DFT results

compound & space group & system & method & remark & p-orbital spin population in the atom's PAW sphere [electrons] \\
\hline
monoclinic HfO$_2$ & P2$_1$/c & (Ti$_{Hf}$ + S$_{O}$) complex, charge +1, spin 1/2, on the O site with 3 Hf at a mean 2.08 Å, about C1 symmetry, nucleus: O with 3 Hf at 2.12 to 2.24 Å and 1 Ti at 2.45 Å, 2.72 Å from the atom with the most spin & HSE06 & this charge is never the stable one & 0.021 \\